* Sn3CuAg2 (R-3c, rhombohedral): HSE06 calculated energy gap 0.00 eV
* Mg2HgS3 (Fdd2, orthorhombic), (010) surface, thickness t = 6.1 Å: HSE12 calculated energy gap 3.64 eV
* V2Se3SH2 (Pm, monoclinic): HSE12 calculated energy gap 1.57 eV
* cubic ZrAl3: HSE06 calculated energy gap 0.00 eV [expt.: ZrAl3 (tetragonal, I4/mmm): band gap = 0 eV (a metal, no gap)]
* AlN (P4_2/mnm, tetragonal), (110) surface, thickness t = 5.6 Å: HSE12s calculated energy gap 3.09 eV [expt.: bulk AlN (hexagonal): band gap = 6.2 eV (300 K, direct)]
* post-perovskite CaRuO3: MS2 calculated energy gap 0.00 eV [expt.: CaRuO3 (Pnma): band gap = 0 eV (a metal, no gap)]
* Ti2SnPtSe8 (C2/m, monoclinic), atomically thin sheet, layer number N = 1: r2SCAN+D3(BJ) calculated energy gap 0.28 eV
* Cs2IBr3F2 (I4mm, tetragonal): HSE06 calculated energy gap 3.07 eV
* Tl2Se3 (C2/c): HSE06 calculated energy gap 1.13 eV
* vysotskite (PdS): HSE06 calculated energy gap 0.85 eV [expt.: band gap = 1.6 eV (approximate, n-type)]
* GaAlSe3 (Cmc2_1, orthorhombic), atomically thin sheet, layer number N = 1: GW (G0W0 from r2SCAN) calculated energy gap 3.57 eV
* Ba3SrCa2Tc2O12 (P-4): HSE12s+SOC (remark: doubtful: the run may have ended in a false, metastable or unconverged electronic or spin state) calculated energy gap 0.00 eV